Zn₅In₂Se₈ (space group #119) by GAM (remark: doubtful: it includes the strain energy of another functional's geometry) => heat of formation -0.48 eV/atom
W₂AuSe₄ (space group #227) by HSE06 => heat of formation 0.14 eV/atom
Sc₂Se₃ (scandium(III) selenide) (space group #71) by TM (remark: doubtful: it includes the strain energy of another functional's geometry) => heat of formation -1.21 eV/atom
BaPb₂ (space group #164) by PET-OMAD-S (machine-learned potential) => heat of formation -0.47 eV/atom